Simulation summary

clean tungsten (110) surface, (cyclopentadienyl)tris(dimethylamido)hafnium adsorbed on a full inhibitor layer of CF3COOH (bound by CF3COOH → C2OF3* + O* + ½ H2; 3.4 per nm²), 1.48 nm² cell / transition-state theory on optB88-vdW//r²SCAN+rVV10 (remark: not checked against measurements; the adsorbed precursor is ionized, so this holds only at about one per cell; with estimated vibrations) / Arrhenius activation energy of molecular desorption at 250 °C: 1.42 eV / log10 of the rate constant for non-dissociative desorption in s⁻¹ at 150 °C: 2.2 / log10 of the rate constant for non-dissociative desorption in s⁻¹ at 250 °C: 5.4 / log10 of the rate constant for non-dissociative desorption in s⁻¹ at 350 °C: 7.6
the reaction CH3C(N)NC(CH2)O* + O* → CH3C(N)NC(CH)O* + OH* on Cu(111) / rev-vdW-DF2 / length of the breaking C-H bond in the transition state: 1.42 Å / H-O bond length in the transition state (forming bond): 1.28 Å / imaginary frequency of the transition state (magnitude, rigid slab): 1484 cm^-1 / net adsorbate charge at the transition state from Bader analysis: -2.04 e / ΔZPE‡ (forward): -0.16 eV